r2SCAN gives ZnTe (space group F-43m) doped with 2.8×10²⁰ cm⁻³ Br occupying 1.56% of the Te sublattice (ordered neutral dopants, r2SCAN+rVV10 lattice parameters of the pristine host, spin-orbit coupling neglected) (remark: the same calculation in HSE06 missed its lab check) a computed bandgap shift of the undoped host with the same number of added electrons and a uniform compensating background of -0.004 eV.
rev-vdW-DF2//r2SCAN+rVV10 gives the reaction O-Zr(C5H5)(NMe2)2* + H2O → O-Zr(C5H5)(NMe2)(OH)* + HNMe2 (co-reactant's ligand exchange; following O-H* + ZrCp(NMe2)3 → O-Zr(C5H5)(NMe2)2* + HNMe2; the grafted Zr is bonded to two O and one OH of the surface) on hydroxylated monoclinic HfO2(001), with 7.6 bridging OH per nm² (1.06 nm² cell) (remark: not checked against measurements) a reactant E_ad (negative for exothermic adsorption) of -0.84 eV, a ΔE_rxn (separated reactants → separated products) of -0.43 eV, an E(separated products) − E(separated reactants) at the best site found of -1.22 eV, a reaction energy ΔE_r before product desorption, referenced to the separated reactants of -1.08 eV and an E_des of the gas-phase product of 0.65 eV.
DD-RSH-CAM gives a Zr atom occupying a Ge lattice site (Zr_Ge) in ordered GeSe0.25S0.75 [P-1] (chemically ordered alloy, 2i lattice site, coordination shell of 2 S and 1 Se with mean radius 2.48 Å) a ZPL position for electron capture by a center of charge +2 of 0.94 eV, a lattice relaxation energy for electron capture by the +2 charge state of 0.22 eV, an average phonon energy for electron capture in charge state +2 of 24 meV, a lower-bound Huang-Rhys factor for capture of an electron by the defect with charge +2 of 9.0, a classical electron capture barrier ΔE_b (initial charge +2) of 0.60 eV and a PL peak position for radiative electron capture by the +2 charge state of 0.72 eV.
r2SCAN on r2SCAN+rVV10 geometries predicts that reacted AlMe2Cl (split into CH2AlCl (on C), CH3 (on C) and H (on C)) on clean diamond(100) in the symmetric-dimer (2×1) structure (surface coverage 0.99 nm⁻²) (remark: other products may be lower) has an adsorbate-induced VL shift vs. the surface before adsorption of -0.57 eV.
HSE06 predicts that a Si atom occupying a Ga lattice site adjacent to an O atom occupying an As lattice site (Si_Ga–O_As) in zincblende GaAs (charge +1, spin 1/2, about C1 symmetry, nucleus: As with 4 Ga at 2.44 to 2.45 Å, 2.45 Å from the atom with the most spin) (remark: this charge is never the stable one; the isotropic part lacks core polarization; in a test radical the isotropic part was over 25% off the all-electron value) has a smallest-magnitude principal value of the ⁷⁵As hyperfine tensor of 67.8 MHz, an intermediate-magnitude principal value of the ⁷⁵As hyperfine tensor of 72.3 MHz and a ⁷⁵As hyperfine principal component A_zz (largest in magnitude) of 132 MHz.
LDA on r2SCAN+rVV10 geometries predicts that ferroelectric t-KNbO3(001) (P4mm) between (001)-oriented platinum plates with no voltage across them (16-cation-plane film, NbO2-terminated at the bottom and KO-terminated at the top, Pt (fcc) strained to the film in-plane lattice, sharp interfaces, single domain, polarization up, toward the top electrode) (remark: not checked against measurements; a band edge is near the Fermi level in r2SCAN+rVV10, so carriers may spill into the film) has an internal electric field along the film normal (positive along the polarization) of -0.2 MV/cm.
RPBE//rev-vdW-DF2 predicts that H2O on PF3-precovered Mo(110) (3.6 PF3/nm²) (slab area 1.12 × 10⁻¹⁴ cm² per cell) (remark: the same calculation in rev-vdW-DF2 missed its lab check on clean surfaces) has an adsorbate binding energy (negative = attractive) of -0.53 eV and a change in adsorption energy relative to the clean surface (positive = weaker binding) of -0.24 eV.
r2SCAN+rVV10 gives a loss peak (mostly the C-C stretch of CH3 bonded to C) in the infrared difference spectrum (after less before, reacting groups only, field normal to the surface, 20 cm-1 line width) of the step O-SiH2(NHtBu)* + H2O → O-SiH2(OH)* + tBuNH2 (earlier: SiH2(NHtBu)2 binds at O-H and loses NHtBu as tBuNH2) on a-InGaZnO4 with 6.9 surface OH sites per nm² (computational cell 1.2 nm² in area) (remark: not checked against measurements; one small patch, and a learned potential made the glass; the product may have lower forms) an IR int. loss (normalized per cell, height-matched single line) of 21 km/mol.
r2SCAN gives a regular Si-O bond near the interface of HfO2/SiO2 on Si0.75Ge0.25(001) strained to Si (0.5 Å into the amorphous SiO2 from interface 1, the upper (001) face of Si0.75Ge0.25 against SiO2, total charge 0, reaction: Si-O + HCl → Si-Cl + H-O) (remark: one path at one site in one model; not checked against measurements) an initial-state energy, E_IS, with the lone neutral site and HCl in the gas phase as the energy zero of 0.55 eV, an apparent activation energy relative to the separated neutral site and gas-phase HCl of 1.26 eV and a formation energy of the final state from the neutral site and gas-phase HCl of 0.60 eV.
PBEsol on r2SCAN+rVV10 geometries gives a free-standing (011) slab of polar orthorhombic (Pca21) Hf0.5Zr0.5O2 with 8 cation layers (peroxide-forming O adatoms at a coverage of 3 per 37 Å² on each side, polar axis along [001], Hf and Zr on alternating planes) (remark: not checked against measurements; includes the effect of the field from its faces' net charge) a surface excess energy per unit area relative to the parent crystal and gaseous O2 at 0 K, averaged over both sides of 2.060 J/m^2 and a formation energy relative to monoclinic P21/c bulk and gas-phase O2 at 0 K of 657.6 meV per cation.
r2SCAN predicts that W substituting for Zr in amorphous Cu50Zr50 (avg. over sites) (remark: not checked against measurements; a learned potential made the glass; only 1 site gave a value) has a formation energy of the substitutional atom, bulk W and Zr references of 1.36 eV.
harmonic transition-state theory on r2SCAN+rVV10//rev-vdW-DF2 gives the loss of H from Ir(acac)(CO)2* to give Ir(CH3C(O)CC(CH3)O)(CO)2* and H* on Ir(211) precovered by B at 2.2 per nm² (1.82 nm² cell, acac: acetylacetonate) (remark: the same calculation in rev-vdW-DF2 missed its lab check on clean surfaces' barriers; may be too fast, as any rise to the separated fragments isn't counted) a decadic logarithm of the forward rate coefficient in s⁻¹ at 200 °C of 4.2, a decadic logarithm of the forward rate coefficient in s⁻¹ at 300 °C of 5.6, a decadic logarithm of the forward rate coefficient in s⁻¹ at 400 °C of 6.6 and a log10 of the reactive sticking coefficient at 300 °C of 0.0.
PBEsol ΔSCF on HSE06 geometries predicts that an O atom (bonded to 1 C at 1.18 Å; bonded to the added C; 2.0 Å into the amorphous SiO2 from the interface) at interstitial C (charge -1; spin moment 1 μB; 1.1 Å into the amorphous SiO2 from the interface) in a stack of SiO2 on a 4H-SiC(1-100) substrate (remark: atoms' shifts narrowly missed their lab check; one small model of the interface; includes a wider rearrangement of the stack; atoms move off their sites) has an initial-state (IS) core-level shift ΔE_IS of O 1s, with the mean binding energy inside the defect-free amorphous SiO2 taken as zero of 0.40 eV and a final-state relaxation component of the oxygen 1s photoemission shift from the average line inside the amorphous SiO2 before the defect is introduced of -1.19 eV.
HISS gives a regular Si atom (as a self-trapping site) near the interface of HfO2/SiO2 on Si(001) (model 2) (2.3 Å into the amorphous SiO2 from interface 3, the second interface of SiO2 with HfO2, at a site bonded to 4 O, Fermi level at the VBM of Si) (remark: one site in one model; not checked against measurements) a relative formation energy at q = 0, referenced to the neutral site as built of 0.00 eV.
HSE06 predicts that a N atom occupying a Se lattice site (N_Se) in ordered ZnSe0.25S0.75 [P-43m] (atomically ordered alloy) (remark: a lower state may be missing; a charge may not be stable; a further charge may be stable; not checked against measurements) has a most positive stable charge of 1 e.
HSE06 gives a Fe atom occupying a B lattice site (Fe_B) in cubic BN (charge 0, spin 5/2, about Td symmetry, nucleus: N with 4 B at 1.54 to 1.57 Å, 3.98 Å from the atom with the most spin, mean of 12 alike) a spin-up minus spin-down p occupation in the atom's PAW sphere of 0.008 electrons.
r2SCAN-D4//ωB97X-D3(BJ) predicts that the gas-phase dissociative electron attachment e⁻ + ScH(OiPr)2 → Sc(OiPr)2⁻ + H (remark: not checked against measurements) has a thermochemical onset at 0 K of 2.43 eV.
r2SCAN+rVV10 gives a surface Ti atom (bonded to 5 N, and to O of the adsorbate; 0.1 Å below the adsorbate-free surface's top heavy atom; one of 3 alike) beside intact adsorbed Si(OEt)4 on bare TiN(100) surface (surface coverage 0.86 nm⁻²) a minimum bond distance r_min(Ti–N) of 2.04 Å, a maximum Ti–N bond length of 2.22 Å and a Ti(surface)-O(adsorbate) bond distance of 2.10 Å.
HSE06 ΔSCF on r2SCAN+rVV10 geometries predicts that a C atom (in C5H7O2; bonded to O and 2 C, and to N of the surface; one of 2 alike) of reacted acetylacetone (enol) (split into C5H7O2 (on N and Si) and H (on N)) on bare β-Si3N4(0001) (coverage 0.67 per nm²) (remark: not checked against measurements; the surface is metastable, as it has a lower form; other products may be lower) has a C 1s binding energy shift referenced to the C bonded to O and 2 C in gas-phase Hacac, C-O bond length 1.25 Å, C-C bond lengths 1.43 to 1.50 Å of 0.20 eV.
r2SCAN gives a Zn atom (bonded to 3 O and 1 H; to 4 O without the defect; 1.60 Å from the defect) at an O vacancy holding one H (charge -1; as H on metal; the missing O was bonded to 1 In and 3 Zn; nearest metals Zn at 1.6 Å, Zn at 1.9 Å, In at 2.1 Å, Zn at 2.5 Å and Zn at 3.1 Å) in a-InZnO (In:Zn = 1:5) (remark: such values missed their lab check; a learned potential made the glass; it may ionize in a larger cell; metals trap two of the electrons, and in HSE06 such forms are almost never as stable as charge +1) a ⁶⁷Zn NQCC (C_Q) of 12.4 MHz and an EFG asymmetry parameter η of 0.84.
PBEsol ΔSCF on r2SCAN+rVV10 geometries gives an O atom (bonded to C, and to Ge of the surface) of intact adsorbed acetone on bare (100)-oriented germanium surface with asymmetric dimers in a primitive (2×2) pattern (surface coverage 0.78 nm⁻²) an O 1s binding energy (referenced to the vacuum level of the adsorbate-free surface, calibrated to one measured line) of 535.24 eV.
PBE0-D3(BJ)//ωB97X-D3(BJ) gives an intermediate of the gas-phase ligand exchange Mo(CH2CHCH2)Cp(CO)2 + Al(CH3)2Cl → MoCpCl(CO)2 + Al(CH2CHCH2)(CH3)2 (in the singlet state, with the new bonds and those yet to be cleaved) (remark: not checked against measurements) an enthalpy relative to the separated reactants at 298 K of 11.3 kJ/mol.
r2SCAN+rVV10 predicts that the ligand transfer O* + SOBr2 → O-SOBr* + Br*, which hands Br to a top Zn atom (originally bonded to 3 O) on clean wurtzite ZnO(10-10) surface (periodic surface cell, 1.34 nm² in area) (remark: other bonds change too; the saddle covers only a later part of the step) has a ΔE_ZPE for the forward barrier, taken from the beginning of the path of 0.00 eV and a ZPVE correction to the saddle-point energy relative to isolated reactants of 0.02 eV.
PBEsol gives the band of the umbrella of CH3 bonded to C (2 modes per cell) at the reacting site after the step O-HfCl3* + iPrOH → O-HfCl2(OiPr)* + HCl (earlier: HfCl4 binds at O-H and loses Cl as HCl) on α-cristobalite SiO2(101) with 4.9 single silanols per nm² (1.6 nm² cell) (remark: such values missed their lab check in r2SCAN+rVV10; another conformer than in r2SCAN+rVV10; the product may have lower forms) a harmonic band position averaged over modes with intensities as weights of 1331 cm^-1.
r2SCAN gives an O atom (bonded to 1 Ga and 3 Zn; 3.31 Å from the defect) at interstitial H (charge -1; as H on metal; nearest metals Ga at 1.5 Å, Zn at 2.8 Å, Zn at 2.9 Å, Ga at 3.1 Å and Ga at 3.2 Å) in amorphous Ga-Zn oxide (Ga:Zn = 1:1) (remark: such values missed their lab check; a learned potential made the glass; usually not the lowest form at this charge) a ¹⁷O QCC (C_Q) of 2.26 MHz and an EFG asymmetry parameter η of 0.41.
DLPNO-CCSD(T)/CBS//B3LYP-D4 plus ωB97M-V/SMD solvation gives the reaction of the OH⁻ anion with AlCl2(H2O)–PH2 (model compound for AlP) that cleaves the Al–P linkage in water (3 additional explicit waters, 1 M etchant, alternative (not the lowest) path, hydrolysis) (remark: this method missed its lab check; the metal has fewer neighbors than in many solids, so may react far more easily than its film; the metal may hold too few waters; ωB97M-V's barriers on metals are below measured ones) a Gibbs free energy barrier at 25 °C (largest rise from the reactants or any preceding minimum) of 55.3 kJ/mol.
optB88-vdW//rev-vdW-DF2 predicts that AlH(CH3)2 adsorbed on the Al-terminated Al3Ti(110) surface precovered with 17.1 Al atoms/nm² (slab area 1.4 × 10⁻¹⁴ cm² per cell) (remark: the same calculation in rev-vdW-DF2 missed its lab check on clean surfaces; an adsorbed state may be short-lived) has a change in adsorption energy relative to the clean surface (positive = weaker binding) of 0.19 eV.
rev-vdW-DF2//r2SCAN+rVV10 gives the etch step (*Cl)(*SbCl)GaCl2 → the surface without it + GaCl3(g) (GaCl3 leaving; once the site has reacted with 3 Cl2) on bare GaSb(110) surface (periodic surface cell, 1.58 nm² in area) (remark: not checked against measurements; it's only for a move to another site; other bonds change too; the saddle may be that of another motion) an activation barrier from an intermediate of 0.63 eV, an activation energy of the reverse reaction, measured from the adsorbed products of 1.12 eV and an effective barrier including desorption, defined as the largest rise from any state to a later state of 1.40 eV.
r2SCAN predicts that Si2N2O [Cmc2_1] (sinoite structure, axes c < b < a, uniaxial tension along [010], other stresses relaxed) has a length of the most stretched Si–N bond at 12.5% tensile strain of 1.800 Å, a length of the most stretched Si–N bond at 15% tensile strain of 1.819 Å, a length of the most stretched Si–N bond at 17.5% tensile strain of 1.840 Å, a length of the most stretched Si–N bond at 20% tensile strain of 1.864 Å, a length of the most stretched Si–N bond at 22.5% tensile strain of 1.890 Å and a length of the most stretched Si–N bond at 25% tensile strain of 1.919 Å.
rev-vdW-DF2 gives the reaction ZrI4* + H* → ZrI3* + HI* on Al-terminated D023-ZrAl3(110) (remark: the saddle is only one stage's, and another may be higher; DFT didn't follow the whole path) a transition-state Zr–I bond length for the bond being broken of 3.07 Å, a r(I···H) of the newly forming bond in the transition structure of 1.81 Å, a ν_imag of the transition state (magnitude, slab frozen) of 402 cm^-1, a Bader charge on the adsorbate in the transition state (net) of -0.93 e and a zero-point energy contribution to the forward activation barrier of -0.06 eV.
ωB97M-V/SMD//B3LYP-D4 gives the intermediate in the aqueous cleavage of the Si-O bond of Si(CH3)(OH)2-OSiH3 (a cluster model of a low-k organosilicate) by F⁻ (1 further explicit water, etchant at 1 mol/L, associative path; at this point: adduct) a WBI of the Si–O bond to the leaving group of 0.50, a net atomic charge of the silicon centre from intrinsic atomic orbitals of 1.81 e, an IAO atomic charge on the departing O atom of -1.02 e and a Wiberg bond order (WBO) of the new silicon–fluorine bond of 0.43.
RPBE predicts that a single Bi atom adsorbed on the bare (001) surface of W2N in the tetragonal β-Mo2N structure (remark: the same calculation in r2SCAN+rVV10 missed its lab check on barriers; the surface is metastable, as it has a lower form) has a surface migration energy by the hopping mechanism, easiest direction of 1.436 eV.